DFT results

clean (001)-oriented monoclinic HfO₂ surface, surface Hf atom (bonded to 6 O; 0.8 Å below the adsorbate-free surface's top heavy atom) beside intact adsorbed CHF3, coverage 0.95 per nm² by PBEsol ΔSCF on r²SCAN+rVV10 geometries (remark: its lab check passed, but had no case like this; the surface is metastable, as it has a lower form; its calibration, in a metal, may not carry over; a bond of the surface opens; less sure for a transition metal in a compound) -> EB(Hf 4f7/2) (adsorbate-free surface E_vac = 0, calibrated to one experimental line) 21.59 eV